| formula | symmetry | method | result |
|---|---|---|---|
| Fe3GaGe2 | P6/mmm | DFT (r2SCAN) | gain of a spin spiral over the lowest collinear order 0.0 meV per magnetic atom; twist of the spin spiral 0 ° per nm; angle from collinear of the spiral's nearest spins that turn 0.00 °; share of a twist's cost that competing couplings take away 20 % |
| Gd3InO6 | R-3, rhombohedral | DFT (r2SCAN) | gain of a spin spiral over the lowest collinear order 0.0 meV per magnetic atom; angle from collinear of the spiral's nearest spins that turn 0.00 °; twist of the spin spiral 0 ° per nm |
| MgNi4O8 | R-3m, rhombohedral | r2SCAN+U | gain of a spin spiral over the lowest collinear order 0.4 meV per magnetic atom |
| CaVSiO5 | P21/c, monoclinic | r2SCAN+U | gain of a spin spiral over the lowest collinear order 0.0 meV per magnetic atom; twist of the spin spiral 0 ° per nm; angle from collinear of the spiral's nearest spins that turn 0.00 °; share of a twist's cost that competing couplings take away 60 % |
| Ba3IrO6 | C2/m | DFT (r2SCAN) | gain of a spin spiral over the lowest collinear order 1.5 meV per magnetic atom; period of the spin spiral 20 Å; angle from collinear of the spiral's nearest spins that turn 73 °; twist of the spin spiral 177 ° per nm |
| alpha-copper(II) iodate | - | r2SCAN+U | gain of a spin spiral over the lowest collinear order 0.0 meV per magnetic atom; angle from collinear of the spiral's nearest spins that turn 0.00 °; twist of the spin spiral 0 ° per nm |
| Ba3Fe2O6 | I4/mmm, tetragonal | r2SCAN+U | gain of a spin spiral over the lowest collinear order 0.0 meV per magnetic atom; angle from collinear of the spiral's nearest spins that turn 0.00 °; twist of the spin spiral 0 ° per nm |
| CuV2O6 (copper metavanadate) | P-1, triclinic | r2SCAN+U | gain of a spin spiral over the lowest collinear order 0.0 meV per magnetic atom; angle from collinear of the spiral's nearest spins that turn 0.00 °; twist of the spin spiral 0 ° per nm |